First-principles data

gas-phase dissociative ionization e⁻ + Co(CO)(NO)(PMe3) → Co(CO)(PMe3)⁺ + NO + 2 e⁻ | ωB97M-V//ωB97X-D3(BJ) (remark: not checked against measurements; spin-contaminated) | reaction threshold energy from thermochemistry at 0 K 7.13 eV
gas-phase ion-pair formation e⁻ + SnMe3(NiPr2) → SnMe3⁻ + NiPr2⁺ (rearranged) + e⁻ | r²SCAN-D4//ωB97X-D3(BJ) (remark: not checked against measurements) | reaction threshold energy from thermochemistry at 0 K 5.57 eV
gas-phase dipolar dissociation e⁻ + ZrF4(NH3) → ZrF4⁻ + NH3⁺ + e⁻ | CCSD(T)//ωB97X-D3(BJ) (remark: not checked against measurements) | reaction threshold energy from thermochemistry at 0 K 10.56 eV
gas-phase ion-pair formation e⁻ + SiF2(SMe) → SiF2⁻ + SMe⁺ (rearranged) + e⁻ | PBE0-D3(BJ)//ωB97X-D3(BJ) (remark: not checked against measurements) | reaction threshold energy from thermochemistry at 0 K 9.35 eV
the gas-phase dissociative electron attachment e⁻ + NbO(OH)(OiPr)2 → NbO(OH)(OiPr) + OiPr⁻ | r²SCAN-D4//ωB97X-D3(BJ) (remark: not checked against measurements) | reaction threshold energy from thermochemistry at 0 K 2.95 eV
gas-phase dissociative ionization e⁻ + MgCpPh → MgCp + Ph⁺ + 2 e⁻ | r²SCAN-D4//ωB97X-D3(BJ) (remark: not checked against measurements) | reaction threshold energy from thermochemistry at 0 K 11.09 eV
gas-phase dissociative ionization e⁻ + YCl2(NMe2) → YCl2⁺ + NMe2 + 2 e⁻ | CCSD(T)//ωB97X-D3(BJ) (remark: not checked against measurements) | reaction threshold energy from thermochemistry at 0 K 10.52 eV
gas-phase ion-pair formation e⁻ + Te(NHMe)(NEtMe) → Te(NEtMe)⁻ + NHMe⁺ (rearranged) + e⁻ | PBE0-D3(BJ)//ωB97X-D3(BJ) (remark: not checked against measurements) | reaction threshold energy from thermochemistry at 0 K 6.42 eV